At the HSE06+D3 level, HgZnSeS (R3m) shows an E<sub>f</sub> of -0.55 eV atom⁻¹. According to the study of a defect (r2SCAN+rVV10, against HSE06's band edges), a hydrogen interstitial defect in DyInS<sub>2</sub> (R-3m) has a defect formation energy at mid-gap under the most favorable growth conditions of 1.40 eV and a formation energy of interstitial H⁺ with the Fermi level at the valence band maximum of 1.31 eV.